Calculated properties

At the PBEsol ΔSCF on r²SCAN+rVV10 geometries level, a surface W atom (bonded to 2 O and 10 W, and to Cl of the adsorbate; 1.1 Å below the adsorbate-free surface's top heavy atom) beside reacted SiMe3Cl (split into C3H9Si (on O) and Cl (on W)) on 0.5 ML O(3-fold hollow)/W(110)-(2×1) (at a coverage of 0.88/nm²) (remark: its lab check passed, but had no case like this; other products may be lower) shows a core-level W 4f7/2 binding energy (from the Fermi level, calibrated to one measured line) of 31.82 eV and a core-level W 4f7/2 binding-energy shift (relative to the substrate's own line) of 0.43 eV.